Simulation summary

r2SCAN+rVV10 predicts that a SnNi2Y2(011) slab in Immm, orthorhombic (treated as non-magnetic) has a work function of 3.1 eV.

r2SCAN gives a RuNi3Si2(10-1) slab in P21/m, monoclinic (treated as non-magnetic) a work function of 4.8 eV.

r2SCAN gives a Ti6CN2(101) slab in P42/mnm, tetragonal a work function of 3.1 eV.

r2SCAN predicts that a NiBiSe(210) slab in P213, cubic has a work function of 4.6 eV.

r2SCAN+rVV10 gives an AuSc3O(100) slab in I4/mcm, tetragonal a work function of 2.8 eV.

r2SCAN predicts that a Sc3SiN2(21-30) slab in P63/mmc, hexagonal has a work function of 2.4 eV.

r2SCAN gives a Ni2B(332) slab in I4/mcm, tetragonal (treated as non-magnetic) a work function of 5.1 eV.

r2SCAN+rVV10 predicts that a ZnBe3Ta2(02-21) slab in R-3m, rhombohedral has a work function of 4.2 eV.